| compound | space group | case | method | remark | result |
|---|---|---|---|---|---|
| alpha-Ge3N4 | - | uniaxial [1-100] strain of -0.75% | PBEsol | - | energy relative to the unstrained cell 0.551 meV/atom; uniaxial stress, positive in tension -1.796 GPa |
| BaIn2 | P4/nmm | uniaxial strain ∥ [110]: -4.5%, transverse dimensions constant | r2SCAN | - | energy relative to the unstrained cell 16.56 meV/atom; uniaxial stress, positive in tension -3.626 GPa |
| KScO2 | R-3m | uniaxial [1-100] strain of +1.5% | PBEsol | - | energy relative to the unstrained cell 1.784 meV/atom; uniaxial stress, positive in tension 3.010 GPa |
| Li2Sr6SbAsO12 | R-3 | +0.8% biaxial strain parallel to (11-20) | r2SCAN | - | energy relative to the unstrained cell 1.075 meV/atom; mean in-plane stress, positive in tension 1.552 GPa |
| ordered In0.5Ga0.5N | P-4m2 | uniaxial strain ∥ [100]: +2%, transverse dimensions constant | GFN1-xTB (tight binding) | - | energy relative to the unstrained cell 2.626 meV/atom; uniaxial stress, positive in tension 2.882 GPa |
| Sr2FeTaO6 | P4/mmm | uniaxial [100] strain of +1.6% | PBEsol | doubtful | energy relative to the unstrained cell 2.844 meV/atom; uniaxial stress, positive in tension 4.500 GPa |
| Li5TaO5 | C2/m | +1.5% uniaxial strain along [100] | PET-MAD-S 1.6 (machine-learned potential) | - | energy relative to the unstrained cell 1.043 meV/atom; uniaxial stress, positive in tension 2.288 GPa |
| W3NbS7Se | P3m1 | +2% biaxial strain in the (0001) plane | PBE+D3(BJ) | - | energy relative to the unstrained cell 11.54 meV/atom; mean in-plane stress, positive in tension 5.141 GPa |
| Rb2NiTe2 | Immm | uniaxial [010] strain of +2% | r2SCAN+rVV10 | - | energy relative to the unstrained cell 1.333 meV/atom; uniaxial stress, positive in tension 0.645 GPa |
| 3C-SiC | F-43m | +2% biaxial strain parallel to (111) | rSCAN | - | energy relative to the unstrained cell 14.46 meV/atom; mean in-plane stress, positive in tension 11.44 GPa |
| ordered Rb0.5K0.5H2N | Pm | uniaxial strain ∥ [100]: +1.5%, transverse dimensions constant | PET-OMAD-S (machine-learned potential) | - | energy relative to the unstrained cell 0.290 meV/atom; uniaxial stress, positive in tension 0.436 GPa |
| KCdSb | P4/nmm | uniaxial [110] strain of +1.5% | PBEsol | - | energy relative to the unstrained cell 0.714 meV/atom; uniaxial stress, positive in tension 0.496 GPa |
| In3GaAs4 | R3m | -0.8% biaxial strain in the (0001) plane | PBEsol | - | energy relative to the unstrained cell 1.303 meV/atom; mean in-plane stress, positive in tension -0.981 GPa |
| Hf2ZrN2 | R-3m | +1.2% biaxial strain in the (10-10) plane | PET-OMAD-S (machine-learned potential) | - | energy relative to the unstrained cell 4.655 meV/atom; mean in-plane stress, positive in tension 4.400 GPa |
| TaNbO5 | Pm | +2% biaxial (010) strain at constant perpendicular cell length | CHGNet 0.3.0 (machine-learned potential) | doubtful | energy relative to the unstrained cell 16.08 meV/atom; mean in-plane stress, positive in tension 7.410 GPa |
| rock salt ZnO | Fm-3m | -1% biaxial strain parallel to (110) | SevenNet-l3i5 (machine-learned potential) | - | energy relative to the unstrained cell 1.735 meV/atom; mean in-plane stress, positive in tension -2.709 GPa |
| ordered SrHf0.5Ti0.5O3 | P4/mmm | -2.4% biaxial (001) strain at constant perpendicular cell length | PBEsol | doubtful | energy relative to the unstrained cell 23.32 meV/atom |
| FePt2Cu | Pmmm | uniaxial strain ∥ [010]: +2%, transverse dimensions constant | CHGNet 0.3.0 (machine-learned potential) | - | energy relative to the unstrained cell 2.772 meV/atom; uniaxial stress, positive in tension 3.322 GPa |
| HfNI | - | 2D form, ε_biax = -1% in plane | PET-OMat-S+D3(BJ) (machine-learned potential) | - | energy relative to the unstrained cell 2.968 meV/atom; mean in-plane stress, positive in tension -2.505 N/m |
| ordered Sn0.5Si0.5O2 | P21 | +1% biaxial strain parallel to (001) | PBE | - | energy relative to the unstrained cell 0.434 meV/atom; mean in-plane stress, positive in tension 0.313 GPa |
| Cd3S2Se | P-3m1 | +0.5% biaxial strain parallel to (10-10) | PET-OMat-S (machine-learned potential) | - | energy relative to the unstrained cell 0.386 meV/atom; mean in-plane stress, positive in tension 0.567 GPa |
| In2GaAs3 | Imm2 | +1% biaxial strain in the (001) plane | PBE+D3(BJ) | - | energy relative to the unstrained cell 1.257 meV/atom; mean in-plane stress, positive in tension 0.744 GPa |
| SrHfCu10 | P6/mmm | -1.5% biaxial strain parallel to (10-10) | LDA | - | energy relative to the unstrained cell 4.255 meV/atom; mean in-plane stress, positive in tension -3.760 GPa |
| Sn2Si4CGe5 | P1 | strained +3% in shear between [001] and [010] | PBE | doubtful: it relaxed to a cell whose proportions differ from the given one's by over 8% | energy relative to the unstrained cell 2.949 meV/atom; shear stress 1.450 GPa |